Relaxed structures from a DFT study of N on C's site at the 90° Shockley partial in C (Fd-3m)

They can include metastable forms and reference structures, such as a clean host or a free molecule. Learned potentials proposed many of the starting structures, and made any amorphous part.

The defect in the dipole's cell (C575N, charge +1), relaxed in r2SCAN:
576
Lattice="12.3639 -12.4029 0.0097 13.8274 12.4029 -0.0127 0 0 10.0687" pbc="T T T"
C 12.922 -10.569 0.017
C 14.335 -10.036 0.018
C 9.907 -8.525 0.014
C 14.276 -8.492 0.013
C 11.36 -7.994 0.013
C 15.7 -7.961 0.009
C 6.919 -6.464 0.013
C 11.338 -6.441 0.01
C 15.687 -6.435 0.007
C 8.393 -5.928 0.005
C 12.798 -5.925 0.009
C 12.818 -4.38 0.008
C 17.145 -4.41 0.005
C 14.285 -3.873 0.006
C 18.593 -3.927 0.016
C 5.401 -3.849 0.004
C 9.897 -3.843 0.006
C 18.622 -2.401 0.024
C 9.96 -2.288 0.008
C 14.355 -2.329 0.004
C 2.36 -1.815 0.016
C 11.479 -1.789 0.006
C 2.195 -0.247 0.034
C 11.631 -0.244 0.016
C 0.706 0.265 0.017
C 4.98 0.317 0.047
C 13.118 0.261 0.002
C 13.256 1.806 0.004
C 22.364 1.758 0.015
C 4.833 1.893 0.007
C 8.999 1.93 0.017
C 19.255 2.23 0.033
C 14.746 2.313 0
C 23.807 2.327 0.007
C 10.432 2.377 0.006
C 19.266 3.814 0.016
C 10.487 3.903 0.004
C 14.818 3.859 0.002
C 20.755 4.348 0.007
C 11.934 4.396 0.003
C 16.302 4.364 0.002
C 7.638 5.948 -0.003
C 11.956 5.928 0.002
C 16.319 5.921 0.002
C 9.08 6.438 0.011
C 13.401 6.44 0
C 17.789 6.442 0.004
C 9.075 7.948 0.022
C 13.384 7.982 -0.001
C 17.768 8.009 -0.001
C 10.5 8.464 0
C 14.822 8.505 -0.001
C 14.757 10.052 -0.001
C 11.857 10.542 -0.008
C 20.07 -1.935 0.103
C 8.777 0.447 0.173
C 20.315 -0.467 0.353
C 7.274 0.458 0.843
N 21.929 -0.448 1.104
C 6.947 1.945 1.139
C 7.662 -3.814 1.234
C 7.674 -2.233 1.204
C 9.264 -1.74 1.25
C 18.093 -0.322 1.228
C 15.297 0.242 1.238
C 8.327 2.475 1.248
C 5.482 4.46 1.231
C 10.751 -10.587 1.272
C 12.176 -10.051 1.274
C 12.106 -8.505 1.271
C 16.424 -8.469 1.262
C 9.146 -8.028 1.272
C 13.543 -7.981 1.27
C 9.128 -6.45 1.266
C 13.524 -6.44 1.268
C 17.842 -6.437 1.254
C 19.286 -5.954 1.264
C 6.179 -5.94 1.271
C 10.602 -5.927 1.269
C 14.97 -5.925 1.266
C 19.291 -4.453 1.275
C 10.618 -4.366 1.267
C 14.991 -4.391 1.264
C 6.17 -4.348 1.26
C 20.723 -3.961 1.31
C 12.103 -3.86 1.267
C 16.444 -3.893 1.263
C 16.503 -2.356 1.26
C 3.13 -2.322 1.276
C 12.172 -2.313 1.267
C 17.954 -1.881 1.267
C 22.117 -1.94 1.258
C 4.59 -1.761 1.284
C 13.663 -1.807 1.262
C 13.8 -0.263 1.255
C 4.436 -0.199 1.344
C 9.517 -0.19 1.312
C 24.744 0.246 1.251
C 2.891 0.293 1.305
C 10.975 0.283 1.283
C 19.905 1.696 1.332
C 11.103 1.832 1.268
C 15.449 1.784 1.253
C 2.712 1.855 1.27
C 21.533 2.212 1.272
C 12.568 2.33 1.264
C 16.978 2.277 1.254
C 4.1 2.404 1.26
C 17.032 3.835 1.259
C 21.493 3.817 1.264
C 12.638 3.872 1.262
C 8.347 3.961 1.258
C 18.528 4.338 1.274
C 9.785 4.426 1.262
C 14.104 4.379 1.26
C 9.8 5.938 1.267
C 14.126 5.925 1.26
C 18.533 5.923 1.264
C 11.237 6.441 1.262
C 15.586 6.441 1.259
C 11.225 7.968 1.261
C 15.566 7.994 1.258
C 12.65 8.492 1.258
C 17.021 8.527 1.259
C 12.593 10.032 1.253
C 14.004 10.566 1.255
C 13.857 12.137 1.256
C 20.715 -2.456 1.352
C 19.558 0.16 1.464
C 7.371 -0.158 2.317
C 6.206 2.47 2.435
C 12.925 -10.568 2.533
C 14.336 -10.034 2.535
C 9.905 -8.528 2.529
C 14.276 -8.494 2.529
C 11.36 -7.996 2.528
C 15.7 -7.968 2.525
C 6.918 -6.466 2.528
C 11.338 -6.442 2.527
C 15.686 -6.442 2.523
C 8.391 -5.925 2.522
C 12.798 -5.926 2.526
C 17.123 -5.938 2.517
C 12.819 -4.381 2.525
C 17.137 -4.427 2.522
C 8.395 -4.34 2.512
C 18.576 -3.962 2.526
C 14.285 -3.873 2.522
C 5.433 -3.819 2.524
C 9.891 -3.836 2.526
C 18.594 -2.477 2.535
C 22.827 -2.396 2.53
C 9.944 -2.278 2.53
C 14.354 -2.331 2.519
C 5.391 -2.22 2.516
C 2.352 -1.817 2.53
C 11.472 -1.786 2.531
C 15.819 -1.833 2.515
C 7.021 -1.698 2.451
C 15.947 -0.284 2.5
C 24.052 -0.296 2.485
C 2.189 -0.246 2.539
C 11.624 -0.242 2.545
C 17.406 0.189 2.472
C 22.536 0.204 2.475
C 0.712 0.265 2.524
C 13.122 0.262 2.529
C 17.658 1.738 2.534
C 13.259 1.806 2.522
C 22.342 1.758 2.503
C 4.808 1.942 2.526
C 8.967 1.879 2.516
C 14.75 2.312 2.517
C 23.802 2.321 2.512
C 10.417 2.354 2.524
C 10.478 3.892 2.521
C 14.82 3.859 2.518
C 6.202 3.967 2.472
C 20.755 4.345 2.526
C 11.93 4.389 2.52
C 16.305 4.364 2.518
C 7.632 4.455 2.508
C 11.953 5.924 2.519
C 16.322 5.925 2.517
C 7.639 5.955 2.519
C 9.082 6.439 2.529
C 13.4 6.438 2.518
C 17.796 6.449 2.52
C 9.078 7.946 2.543
C 13.383 7.98 2.516
C 17.779 8.025 2.515
C 10.498 8.471 2.52
C 14.82 8.503 2.516
C 14.754 10.05 2.514
C 11.856 10.546 2.51
C 19.976 -1.943 2.646
C 8.824 0.318 2.553
C 19.25 2.23 2.581
C 19.262 3.812 2.55
C 5.029 0.445 2.698
C 19.651 -0.461 2.937
C 6.521 0.453 3.376
C 18.146 -0.448 3.609
C 21.944 -0.324 3.738
C 6.849 1.933 3.671
C 10.742 -10.588 3.786
C 12.172 -10.053 3.79
C 12.104 -8.506 3.788
C 16.422 -8.464 3.788
C 9.157 -8.011 3.788
C 13.542 -7.983 3.787
C 9.135 -6.444 3.782
C 13.523 -6.441 3.785
C 17.843 -6.438 3.774
C 6.178 -5.942 3.786
C 10.605 -5.923 3.784
C 14.968 -5.928 3.783
C 19.285 -5.949 3.787
C 6.17 -4.352 3.78
C 10.621 -4.365 3.783
C 14.989 -4.397 3.782
C 19.291 -4.446 3.795
C 20.725 -3.957 3.818
C 12.105 -3.86 3.783
C 16.436 -3.903 3.779
C 7.658 -3.816 3.77
C 16.49 -2.378 3.777
C 3.12 -2.331 3.782
C 12.176 -2.314 3.784
C 7.666 -2.23 3.752
C 17.924 -1.931 3.766
C 22.091 -1.895 3.781
C 4.558 -1.763 3.78
C 13.666 -1.807 3.779
C 9.226 -1.74 3.809
C 13.804 -0.262 3.781
C 4.287 -0.192 3.841
C 15.291 0.243 3.767
C 24.738 0.248 3.761
C 2.841 0.287 3.808
C 10.926 0.289 3.817
C 11.094 1.832 3.787
C 15.444 1.788 3.778
C 2.707 1.859 3.787
C 12.566 2.328 3.78
C 16.962 2.287 3.776
C 21.582 2.289 3.794
C 4.1 2.419 3.787
C 8.292 2.395 3.758
C 17.026 3.841 3.779
C 21.524 3.846 3.782
C 8.329 3.924 3.767
C 12.637 3.872 3.778
C 18.523 4.347 3.791
C 9.776 4.409 3.778
C 14.104 4.378 3.777
C 5.484 4.455 3.752
C 9.794 5.929 3.783
C 14.126 5.924 3.776
C 18.531 5.926 3.781
C 11.235 6.435 3.776
C 15.586 6.439 3.776
C 11.224 7.962 3.776
C 15.565 7.991 3.774
C 12.649 8.491 3.774
C 17.016 8.522 3.773
C 12.593 10.034 3.772
C 14.006 10.567 3.771
C 13.861 12.137 3.763
C 20.716 -2.452 3.852
C 9.371 -0.194 3.857
C 20.127 1.723 3.855
C 20.496 0.178 3.983
C 6.428 -0.178 4.831
C 9.909 -8.523 5.048
C 14.276 -8.492 5.047
C 11.361 -7.992 5.048
C 15.7 -7.961 5.043
C 6.919 -6.464 5.047
C 11.338 -6.44 5.044
C 15.688 -6.435 5.042
C 8.393 -5.928 5.039
C 12.798 -5.925 5.044
C 17.129 -5.929 5.035
C 12.819 -4.379 5.042
C 17.146 -4.409 5.04
C 8.4 -4.349 5.028
C 14.286 -3.872 5.04
C 5.401 -3.849 5.038
C 9.897 -3.843 5.04
C 22.826 -2.421 5.035
C 5.342 -2.293 5.029
C 9.96 -2.288 5.042
C 14.356 -2.329 5.038
C 11.479 -1.789 5.041
C 15.828 -1.833 5.03
C 6.797 -1.725 4.963
C 15.995 -0.291 5
C 24.086 -0.289 5.017
C 17.551 0.194 4.96
C 22.641 0.193 4.983
C 13.118 0.261 5.037
C 17.697 1.739 5.009
C 13.256 1.806 5.039
C 22.368 1.761 5.043
C 4.833 1.892 5.042
C 14.746 2.313 5.035
C 23.807 2.33 5.041
C 10.432 2.378 5.04
C 6.207 2.45 4.968
C 19.266 3.813 5.049
C 10.487 3.903 5.038
C 14.818 3.859 5.036
C 6.198 3.956 5.001
C 20.755 4.348 5.041
C 7.631 4.444 5.023
C 11.934 4.396 5.037
C 16.302 4.364 5.037
C 7.638 5.947 5.031
C 11.955 5.928 5.036
C 16.319 5.921 5.036
C 9.08 6.437 5.044
C 13.401 6.441 5.035
C 17.789 6.442 5.038
C 13.383 7.982 5.034
C 17.768 8.008 5.033
C 10.501 8.463 5.031
C 14.821 8.505 5.033
C 14.757 10.052 5.034
C 11.855 10.542 5.026
C 12.922 -10.568 5.052
C 14.334 -10.036 5.053
C 18.593 -3.925 5.051
C 18.631 -2.396 5.059
C 20.073 -1.935 5.147
C 2.36 -1.814 5.051
C 2.195 -0.247 5.069
C 11.631 -0.244 5.051
C 0.705 0.265 5.053
C 4.98 0.317 5.082
C 8.999 1.93 5.052
C 19.256 2.228 5.067
C 9.076 7.946 5.057
C 8.777 0.447 5.208
C 20.403 -0.456 5.44
C 7.274 0.458 5.877
C 21.892 -0.449 6.123
C 7.674 -2.233 6.238
C 6.946 1.944 6.173
C 10.746 -10.587 6.307
C 12.173 -10.051 6.309
C 12.106 -8.505 6.306
C 16.424 -8.47 6.296
C 9.146 -8.027 6.306
C 13.543 -7.981 6.305
C 9.128 -6.451 6.301
C 13.524 -6.44 6.302
C 17.841 -6.439 6.288
C 19.284 -5.956 6.299
C 6.179 -5.94 6.305
C 10.602 -5.926 6.303
C 14.97 -5.925 6.3
C 19.29 -4.457 6.309
C 10.618 -4.366 6.301
C 14.992 -4.39 6.299
C 6.17 -4.348 6.295
C 20.721 -3.969 6.346
C 12.103 -3.86 6.301
C 16.444 -3.893 6.297
C 7.662 -3.815 6.269
C 16.504 -2.356 6.294
C 3.129 -2.321 6.31
C 12.172 -2.313 6.302
C 17.955 -1.88 6.3
C 22.115 -1.944 6.294
C 4.589 -1.762 6.318
C 13.663 -1.807 6.296
C 9.264 -1.74 6.284
C 13.8 -0.263 6.289
C 18.098 -0.32 6.264
C 9.517 -0.189 6.346
C 15.297 0.242 6.272
C 24.736 0.246 6.286
C 2.89 0.293 6.34
C 10.975 0.283 6.317
C 11.103 1.832 6.303
C 15.45 1.784 6.287
C 2.711 1.855 6.304
C 21.533 2.218 6.306
C 12.568 2.33 6.299
C 16.978 2.277 6.288
C 4.1 2.403 6.294
C 8.327 2.475 6.282
C 17.032 3.835 6.293
C 21.492 3.817 6.297
C 12.637 3.872 6.296
C 8.347 3.961 6.292
C 18.528 4.338 6.308
C 9.785 4.426 6.296
C 14.104 4.38 6.295
C 5.481 4.459 6.265
C 9.8 5.937 6.301
C 14.126 5.925 6.294
C 18.533 5.923 6.299
C 11.237 6.441 6.296
C 15.586 6.441 6.294
C 11.224 7.967 6.295
C 15.566 7.994 6.293
C 12.649 8.492 6.292
C 17.02 8.527 6.293
C 12.59 10.033 6.287
C 14.001 10.567 6.29
C 13.851 12.137 6.292
C 20.718 -2.474 6.381
C 4.435 -0.199 6.379
C 19.902 1.697 6.367
C 19.551 0.158 6.497
C 7.371 -0.158 7.351
C 8.395 -4.34 7.546
C 5.391 -2.22 7.55
C 15.818 -1.833 7.549
C 7.021 -1.698 7.486
C 15.946 -0.284 7.535
C 24.033 -0.295 7.521
C 17.404 0.189 7.505
C 22.488 0.199 7.484
C 22.334 1.76 7.54
C 23.795 2.32 7.547
C 6.205 2.47 7.47
C 6.202 3.966 7.506
C 7.632 4.454 7.543
C 17.779 8.025 7.55
C 14.752 10.05 7.548
C 11.849 10.546 7.543
C 12.923 -10.568 7.567
C 14.335 -10.035 7.57
C 9.904 -8.528 7.563
C 14.276 -8.494 7.563
C 11.359 -7.996 7.563
C 15.7 -7.968 7.559
C 6.918 -6.466 7.563
C 11.337 -6.442 7.561
C 15.686 -6.442 7.558
C 8.391 -5.925 7.556
C 12.798 -5.926 7.56
C 17.123 -5.939 7.551
C 12.819 -4.381 7.559
C 17.136 -4.428 7.556
C 18.575 -3.963 7.559
C 14.285 -3.873 7.557
C 5.433 -3.819 7.558
C 9.891 -3.837 7.56
C 18.594 -2.479 7.568
C 22.825 -2.405 7.559
C 9.944 -2.278 7.565
C 14.354 -2.331 7.554
C 2.351 -1.817 7.564
C 11.472 -1.786 7.565
C 2.187 -0.247 7.574
C 11.624 -0.242 7.58
C 0.707 0.265 7.558
C 8.824 0.318 7.587
C 13.122 0.262 7.563
C 17.657 1.738 7.569
C 13.259 1.807 7.556
C 4.808 1.942 7.56
C 8.967 1.879 7.551
C 19.247 2.231 7.614
C 14.75 2.312 7.551
C 10.417 2.354 7.558
C 19.261 3.812 7.586
C 10.478 3.892 7.555
C 14.82 3.859 7.552
C 20.754 4.345 7.561
C 11.93 4.39 7.555
C 16.305 4.364 7.552
C 11.953 5.924 7.554
C 16.322 5.925 7.551
C 7.638 5.954 7.553
C 9.081 6.437 7.564
C 13.399 6.438 7.552
C 17.796 6.449 7.554
C 9.078 7.942 7.577
C 13.382 7.98 7.55
C 10.499 8.468 7.558
C 14.819 8.504 7.55
C 19.975 -1.947 7.674
C 5.029 0.445 7.732
C 19.649 -0.463 7.966
C 6.521 0.453 8.411
C 18.143 -0.45 8.641
C 6.849 1.933 8.705
C 10.737 -10.59 8.819
C 12.169 -10.054 8.824
C 12.103 -8.507 8.822
C 16.422 -8.464 8.823
C 9.156 -8.011 8.823
C 13.541 -7.984 8.822
C 9.135 -6.444 8.817
C 13.522 -6.442 8.819
C 17.843 -6.439 8.808
C 6.178 -5.942 8.821
C 10.605 -5.923 8.819
C 14.968 -5.928 8.817
C 19.285 -5.95 8.821
C 6.17 -4.352 8.814
C 10.62 -4.365 8.817
C 14.988 -4.397 8.816
C 19.291 -4.447 8.828
C 12.105 -3.86 8.817
C 16.435 -3.904 8.813
C 7.658 -3.816 8.804
C 16.488 -2.379 8.811
C 3.12 -2.331 8.816
C 12.176 -2.315 8.818
C 7.666 -2.23 8.786
C 17.922 -1.932 8.798
C 22.089 -1.896 8.812
C 4.558 -1.763 8.814
C 13.666 -1.807 8.814
C 9.226 -1.74 8.843
C 13.803 -0.262 8.816
C 21.941 -0.328 8.786
C 15.29 0.243 8.801
C 24.726 0.247 8.791
C 2.84 0.287 8.842
C 11.094 1.832 8.822
C 15.443 1.788 8.812
C 2.707 1.859 8.821
C 12.566 2.328 8.815
C 16.961 2.287 8.81
C 21.58 2.288 8.827
C 4.1 2.419 8.821
C 8.292 2.395 8.793
C 17.026 3.841 8.814
C 21.523 3.846 8.818
C 8.329 3.924 8.801
C 12.637 3.872 8.813
C 18.523 4.348 8.826
C 9.776 4.408 8.813
C 14.104 4.378 8.811
C 5.484 4.455 8.786
C 9.794 5.928 8.818
C 14.126 5.924 8.81
C 18.531 5.926 8.816
C 11.235 6.435 8.813
C 15.586 6.439 8.81
C 11.224 7.962 8.811
C 15.564 7.991 8.808
C 12.649 8.491 8.808
C 17.016 8.522 8.808
C 12.592 10.035 8.803
C 14.004 10.567 8.806
C 13.855 12.136 8.799
C 20.724 -3.959 8.851
C 20.714 -2.455 8.88
C 4.287 -0.192 8.875
C 9.371 -0.194 8.892
C 10.926 0.289 8.852
C 20.123 1.725 8.891
C 20.485 0.179 9.02
C 6.428 -0.178 9.865
C 6.797 -1.725 9.997
C 15.993 -0.291 10.034
C 17.548 0.193 9.994
C 22.638 0.187 10.024
C 17.696 1.74 10.044
C 6.207 2.451 10.002
C 6.198 3.956 10.035
C 17.129 -5.929 10.07
C 8.4 -4.349 10.063
C 22.826 -2.414 10.066
C 5.342 -2.292 10.063
C 15.827 -1.834 10.064
C 24.087 -0.293 10.058
C 7.631 4.445 10.057
